First-principles data

Q: What does RPBE on r²SCAN geometries give for Fe on B's site in TiB2 [P6/mmm]?
A: The magnetic moment of Fe is 0 μB.

Q: What does r²SCAN ΔSCF give for an O atom (neighbours In at 2.06 Å (which has 5 O), In at 2.09 Å (5 O), In at 2.13 Å (5 O)) in amorphous In-Zn-O with In:Zn = 2:1 (quenched structure 8, no defects) (remark: not checked against measurements; a learned potential made the glass)?
A: The core-level O 1s binding-energy shift (relative to its element's mean in the defect-free film) is -0.16 eV.

Q: What does HSE06 give for N on Si's site with added H near the interface of SiO2 on Si0.75Ge0.25(001) strained to Si (distance from interface 1 into the Si0.75Ge0.25: 8.1 Å) (remark: one site in one model; the passivant doesn't stay bonded at the defect; not checked against measurements)?
A: The binding energy (positive if bound) relative to a free H atom (charge 0 before and after) is 2.74 eV, the binding energy (positive if bound) relative to a free H atom (Fermi level at the VBM of Si0.75Ge0.25) is 2.60 eV, the binding energy (positive if bound) relative to a free H atom (Fermi level at mid-gap of Si0.75Ge0.25) is 2.74 eV and the binding energy (positive if bound) relative to a free H atom (Fermi level at the CBM of Si0.75Ge0.25) is 2.35 eV.

Task: estimate the r²SCAN result for a substitutional Mg dopant (Mg_Re) in rhenium (Re) [P63/mmc] (remark: not checked against measurements).
Answer: solution energy (against bulk Mg) 1.48 eV

Q: What does PBEsol on rescaled r²SCAN geometries give for S at an interstitial site (S_i) in molybdenum disilicide (MoSi2) [I4/mmm] (p(H2S) = p(H2) = 1 bar, assuming no compound formation) (remark: not checked against measurements)?
A: The log10 of the solubility in S atoms per host atom (100 °C) is -86.7, the log10 of the solubility in S atoms per host atom (400 °C) is -49.2 and the log10 of the solubility in S atoms per host atom (800 °C) is -31.6.

Q: What does CCSD(T)//ωB97X-D3(BJ) give for the bimolecular oxidative-addition reaction between RhCl(CO)2(g) and Cl2(g) producing RhCl3(CO)2(g) (remark: the same calculation in ωB97M-V missed its lab check on transition metals' reaction enthalpies)?
A: The reaction enthalpy at 298 K is -142.0 kJ/mol.

Q: What does r²SCAN+rVV10 give for polar orthorhombic HfO2 (space group Pca2_1) with 6.25% of the cations replaced by La and 6.25% by Ta ((001) film, 0% biaxial strain, Hf28La2Ta2O64 SQS cell, homogeneous polarization switching via the tetragonal phase) (remark: not checked against measurements; the tetragonal structure is distorted)?
A: The switching barrier is 56.7 meV per formula unit, the energy of the reversed state relative to the start, with the dopants left in place is -6.3 meV per formula unit and the spontaneous polarization (half the charge switched along c) is 51.7 μC/cm².

Task: estimate the r²SCAN result for an O atom (bonded to 2 Ga and 1 Zn; 2.78 Å from the defect) at an O vacancy (charge 0; the missing O was bonded to 2 Ga and 1 Zn; nearest metals Ga at 1.5 Å, Ga at 1.7 Å, Zn at 2.6 Å, Zn at 3.2 Å and Ga at 3.6 Å) in amorphous Ga-Zn oxide (Ga:Zn = 2:1) (remark: such values missed their lab check; a learned potential made the glass).
Answer: quadrupole coupling C_Q of ¹⁷O 5.82 MHz and field-gradient asymmetry η 0.33